Calculated properties

| Crystal | System | Method | Remark | Bader charge of the reacting Al atom at the transition state [e] | Bader charge of the reacting O atom at the transition state [e] | Bader charge of the reacting H atom at the transition state [e] | Bader charge of the reacting N atom at the transition state [e] |
|---|---|---|---|---|---|---|---|
| non-crystalline Al2O3 with 7.2 surface OH groups per square nanometer | reaction C4H4N* + H* → pyrrole at a full inhibitor layer of pyrrole (bound by pyrrole + OH* → C4H4N* + H2O; 2.7 per nm²), cell footprint 1.11 nm² | r2SCAN+rVV10 | one patch of a glass that a learned potential made; the slab has a lower form | 2.58 | -1.59 | 0.57 | -1.44 |